{"compound": "La2LuO6Y", "space_group": "P21/c, #14", "method": "DFT (PBEsol)", "B0 [GPa]": 149}
{"compound": "NbPt3VZn", "space_group": "I4/mmm, #139", "method": "DFT (PBEsol)", "B0 [GPa]": 236}